Q: What does LDA (VWN) give for BaZn2GaGe (I-4m2)?
A: The near-Fermi-level density of states (DOS, window half-width ≈ 0.2 eV) is 0.418 states/eV per atom.

Q: What does hybrid DFT (HSE06) give for Cu$_{2}$FeI$_{4}$ (I$\bar{4}$2m, #121)?
A: The formation energy per atom is -0.6 eV per atom.

Task: estimate the hybrid DFT (HSE06) result for Mg$_{2}$NbCu$_{3}$ (P4/mmm, #123).
Answer: theoretical E$_{gap}$ 0.0 eV

Task: estimate the hybrid DFT (HSE06) result for CaAgMgSi$_{2}$ (I$\bar{4}$m2, #119).
Answer: near-Fermi-level density of states (DOS, window half-width ≈ 0.2 eV) 0.160 states/eV per atom

Task: estimate the DFT-PBEsol result for ordered Hf$_{0.5}$Zr$_{0.5}$SnS$_{4}$ (I$\bar{4}$m2, #119).
Answer: effective mass of electrons 0.15 m0

Task: estimate the DFT-PBEsol result for Ti$_{2}$Nb$_{2}$N$_{3}$ (I4/mmm, #139) (lattice fixed to that of Ti$_{2}$Mo$_{2}$N$_{3}$).
Answer: electrical resistivity at 300 K 22 uOhm cm

Task: estimate the GAM result for ordered Zr$_{2}$Sn$_{0.5}$Ge$_{0.5}$ (Imma, #74).
Answer: formation energy per atom -0.4 eV per atom

Task: estimate the DFT-PBEsol result for Ru4NiPdAl4 (Amm2) (-1% uniaxial strain along [001]).
Answer: near-Fermi-level density of states (DOS, window half-width ≈ 0.2 eV) 1.083 states/eV per atom, strain energy per atom 0.500 meV atom⁻¹ and σ (uniaxial, tension positive) -1.303 GPa